Calculated properties

gas-phase dissociative electron attachment e⁻ + LaCl2(OiPr) → LaCl2 + OiPr⁻ by CCSD(T)//ωB97X-D3(BJ) (remark: not checked against measurements) → thermodynamic energy threshold E_thr at 0 K 3.35 eV
hexagonal La2O3, Si_La-Al_La, charge -1, C1 symmetry, local vibrational mode: the 2nd highest of 7, mainly a stretch of O-Si by DFT-r2SCAN (remark: the structure may be metastable in r2SCAN) → squared amplitude of the normalised mass-weighted eigenvector on one O atom at a distance of 1.71 Å from the defect Si 0.46, kinetic energy distribution (KED) fraction for the Si atom in the defect 0.33, squared amplitude of the normalised mass-weighted eigenvector on one O atom at a distance of 1.77 Å from the defect Al 0.08, kinetic energy distribution (KED) fraction for the Al atom in the defect 0.06, squared amplitude of the normalised mass-weighted eigenvector on one O atom at a distance of 1.72 Å from the defect Si 0.02, angle between the c axis and the displacement of the defect Si atom 67 degrees
reaction Al(CH3CH(CH2)CH3)3* → Al(CH3CH(CH2)CH3)2* + CH3CH(CH2)CH3* on Al-terminated θ-CuAl2(001) precovered with 1.6 hfac per nm², 1.83 nm² cell, hfac: hexafluoroacetylacetonate by rev-vdW-DF2 (remark: this method missed its lab check on clean surfaces' barriers; the barrier may be far too high, as the top wasn't joined to the reactant; no saddle, as the path falls straight to the products) → maximum energy along the proposed reaction path, relative to the gas-phase reactant -0.52 eV
interstitial H in amorphous In-Ga oxide (In:Ga = 1:1), 180-atom sample no. 1, Fermi level at the conduction band minimum, against ½H2 by HSE06 (relaxed in HSE06) (remark: a learned potential made the glass; the activation energy is too high, to judge by measurements) → formation plus migration energy for long-range diffusion, from the lowest-energy site, charge state +1 0.16 eV
monoclinic ZrO2, Ti_Zr-Si_Zr, charge -1, spin 1/2, about C1 symmetry, nucleus: Ti with 7 O at 2.01 to 2.37 Å and 1 Si at 2.84 Å, part of the defect and with the most spin by DFT-HSE06 (remark: transition-metal guests' couplings missed their lab check; the orbital term is left out, and may be large) → dipolar hyperfine constant T for ⁴⁷Ti (A∥ = a_iso + 2T) 16.7 MHz
hydroxyl-covered MgO(111) with a starting bridging OH coverage of 13.1 nm⁻², after ligand exchange of 9.8 OH per nm² for Cl, 0.92 nm² surface cell by RPBE//r2SCAN+rVV10 (remark: a rebuilt layer, which a real surface needn't reach) → shift of the vacuum level from the unmodified surface, relative to the potential deep in the slab 3.19 eV
vanadium in place of an titanium atom in amorphous Ru50Ti50, sample mean, one value per site by DFT-r2SCAN (remark: not checked against measurements; a learned potential made the glass; only 1 site gave a value) → substitution energy relative to bulk V and bulk Ti 0.53 eV
hydrogen-passivated silicon (111) surface, reaction CH3(g) + H* → CH4(g) (abstraction by a radical) at a surface Si atom, 1.15 nm² surface cell by HSE06-D3(BJ)//r2SCAN+rVV10 with a ωB97M-V cluster correction (remark: not checked against measurements) → adsorption energy prior to reaction, negative for binding -0.11 eV, reaction energy ΔE, separated reactants → separated products -1.24 eV, reaction energy ΔE, separated reactants → adsorbed products (before desorption) -1.35 eV, product desorption energy 0.10 eV
ScF3(100) at its fivefold site, reaction Sc* + CH3CN(g) → Sc(CH3CN)* at a top Sc atom (originally bonded to 5 F), 1.62 nm² surface cell by r2SCAN+rVV10 (remark: not checked against measurements; includes a rearrangement of the surface) → ligand-uptake reaction energy -1.55 eV
a-In-Zn-O (cation ratio In:Zn = 1:2), O atom (neighbours Zn at 1.95 Å (which has 4 O), Zn at 1.98 Å (4 O), In at 2.09 Å (5 O), In at 2.21 Å (5 O)), sample 3, generated by quenching, no defect introduced, smeared by 1 eV, energy axis anchored to the peak position measured for ZnO by r2SCAN with a full core hole (remark: such values missed their lab check; a learned potential made the glass) → O K-edge XANES onset energy at σ = 0.25 Mb 531.78 eV, absorption-weighted mean photon energy ⟨E⟩ at the O K edge from 528 to 548 eV 538.70 eV, location of the 1st of 4 maxima in the O K-edge absorption cross-section 533.2 eV, O K-edge absorption peak energy (2nd of 4 peaks) 536.3 eV, oxygen K-edge NEXAFS peak position (3rd peak out of 4) 537.6 eV, location of the 4th of 4 maxima in the O K-edge absorption cross-section 545.8 eV
Si0.5Ge0.5(100)-(2×1), with one H on each dimer atom, etch step (*Ge)2(*SiH)Ge• + Cl2(g) → (*Ge)2(*SiH)GeCl + Cl(g) (the dangling bond taking Cl from Cl2), 1.22 nm² cell by r2SCAN+rVV10 (remark: its k-points omit Γ, so the gap may be too wide; one random arrangement of the alloy) → computed energy gap E_g of the thin slab with its surface states prior to the reaction 0.89 eV
4H-SiC, Ca_C defect, 4H polytype, hexagonal C site, charge state +2, Ca relaxed off-center by DFT-HSE06 (remark: rough, as its electronic state depends on the k-points) → smallest eigenvalue of the on-site force-constant matrix of Ca 5.7 eV/Å², on-site IFC of Ca (intermediate axis) 14.5 eV/Å², Ca self-force constant along the stiffest principal axis 23.5 eV/Å²
single-silanol-terminated (101) surface of α-cristobalite SiO2 with a hydroxyl density of 4.9 nm⁻², etch step (*NH)SiF(CH3)2 + HF(g) → *NH2 + SiF2(CH3)2(g) (HF breaking the last Si-N back bond), 1.63 nm² surface cell by transition-state theory on HSE06-D3(BJ)//r2SCAN+rVV10 (remark: r2SCAN+rVV10 missed its lab check on barriers) → log10(r/s⁻¹) for barrier crossing per vacant site from the gas at 1 Torr and 25 °C -2.0, log10(r/s⁻¹) for barrier crossing per vacant site from the gas at 1 Torr and 250 °C 0.0, log10(r/s⁻¹) for barrier crossing per vacant site from the gas at 1 Torr and 600 °C 1.2, log10 of the rate constant in s⁻¹ for reaction from the adsorbed state at 25 °C 2.5, log10 of the rate constant in s⁻¹ for reaction from the adsorbed state at 250 °C 6.6, log10 of the rate constant in s⁻¹ for reaction from the adsorbed state at 600 °C 8.8
bulk solid Cu2O in Pn-3m, etch reaction 1/2 Cu2O(s) + HCl(g) + CO(g) → CuCl(CO)(g) + 0.5 H2O(g) by rev-vdW-DF2//r2SCAN+rVV10 (remark: only r2SCAN+rVV10 has a lab check's verdict) → total reaction energy per atom removed -0.56 eV
molybdenum phosphide MoP in P-6m2, No. 187, Cl_i defect, in equilibrium with Cl2 at 1 bar, compound phases excluded by r2SCAN+rVV10 on rescaled r2SCAN geometries (remark: not checked against measurements) → log10 of the chlorine solubility (atoms per host atom) at 100 °C -90.9, log10 of the chlorine solubility (atoms per host atom) at 400 °C -52.8, log10 of the chlorine solubility (atoms per host atom) at 800 °C -35.1
aluminum nitride AlN, Li_Al-C_N, charge -2, spin 1/2, about C3v symmetry, nucleus: N with 4 Al at 1.87 to 1.94 Å, 2.95 Å from the atom with the most spin, mean of 3 alike by DFT-HSE06 → isotropic ¹⁴N hfcc 8.12 MHz, ¹⁴N anisotropic hyperfine constant b (A∥ = a + 2b) 1.83 MHz, ¹⁴N quadrupole coupling constant e²qQ/h 0.15 MHz, asymmetry parameter η 0.74, integrated spin magnetization in the atom's Voronoi volume 0.034 electrons, local s-channel spin population (PAW-sphere projection) 0.003 electrons
chlorine-assisted abstraction BH3* + Cl* → BH2* + HCl* on Rh(211) precovered with 5.6 Cl per nm², surface cell area 1.07 nm² by harmonic transition-state theory on RPBE//rev-vdW-DF2 (remark: the layer rearranges into a higher form than its reference, and a lower one may exist) → log10 of the forward rate constant in site⁻¹ s⁻¹ at 200 °C and unit coverages 10.2, log10 of the forward rate constant in site⁻¹ s⁻¹ at 300 °C and unit coverages 10.8, log10 of the forward rate constant in site⁻¹ s⁻¹ at 400 °C and unit coverages 11.2, lg(k_rev/s⁻¹) at 300 °C, site-normalised, unit coverages 8.6
monoclinic HfO2, Zr_Hf-Ti_Hf, charge +1, spin 1/2, about C1 symmetry, nucleus: Zr with 7 O at 2.03 to 2.24 Å, part of the defect, 2.24 Å from the atom with the most spin by r2SCAN on HSE06 geometries (remark: hardly checked against measurements for such a metal; the isotropic part lacks core polarization; in a test radical the isotropic part was over 25% off the all-electron value) → anisotropic component (A∥ − A_iso)/2 of the ⁹¹Zr hyperfine tensor 0.39 MHz
monoclinic P21/c Hf0.5Zr0.5O2 co-doped with Y (12.5%) and Mo (6.25%) on the cation sublattice, zero pressure, one Hf13Zr13Y4Mo2O64 SQS by HSE06 on r2SCAN+rVV10 geometries (remark: not checked against measurements) → energy relative to the polar orthorhombic Pca2_1 phase -42.4 meV per formula unit
a CuInP2S6-type monolayer of CuInP2Se6, at -2% biaxial strain, relaxed from a polar start, dipole pointing up by DFT-PBEsol (remark: the same calculation in r2SCAN+rVV10 missed its lab check; another form is lower than the polar one) → vertical position of the mobile cation relative to the layer centre (positive up) 1.267 Å
germanium vacancy close to the interface between SiO2 and Si0.75Ge0.25(110) strained to the Si lattice constant, d_int = 2.9 Å in Si0.75Ge0.25 (interface #1), 1NN shell: 1 Ge, 3 Si by DFT-r2SCAN (remark: one site in one model; one charge is only metastable; a nearby site is lower; a lower state of another sort isn't counted; not converged with the cell's size; the same calculation in HSE06 missed its lab check) → trap energy E_T − E_V for the +1/0 transition, with respect to the Si0.75Ge0.25 valence band -0.27 eV
GaN(10-10), with one NH2 on each top Ga and one H on each top N, after replacing 6.1 NH2 per nm² by Br, reaction NH2(surface) + 1/2 Br2(g) → Br(surface) + 1/2 N2(g) + H2(g), 0.99 nm² cell by HSE06//r2SCAN+rVV10 (remark: not checked against measurements) → mean ΔE_rxn from zero up to this coverage -0.28 eV
amorphous In-Ga-Zn oxide (In:Ga:Zn = 3:1:1), O atom (bonded to 2 In and 2 Ga; 3.90 Å from the defect) at an O vacancy holding one H (charge +1; as H on metal; the missing O was bonded to 3 In; nearest metals In at 2.0 Å, In at 2.1 Å, In at 2.3 Å, Zn at 2.8 Å and Ga at 3.3 Å) by DFT-r2SCAN (remark: not checked against measurements; a learned potential made the glass; includes a lasting rearrangement of the glass; without the cell's charged background, about 0.2 eV higher per unit of positive charge; with the core hole its sign may differ) → initial-state chemical shift of the O 1s binding energy from its mean in the defect-free film 0.14 eV, defect-induced initial-state shift in the O 1s binding energy of the same atom -0.12 eV
a-In-Ga-O (cation ratio In:Ga = 2:1), O atom (bonded to 4 In at 2.11 to 2.44 Å), defect-free quenched configuration #8 by DFT-r2SCAN (remark: such values missed their lab check; a learned potential made the glass) → ¹⁷O NMR quadrupolar coupling parameter C_Q 2.73 MHz, electric field gradient asymmetry parameter 0.45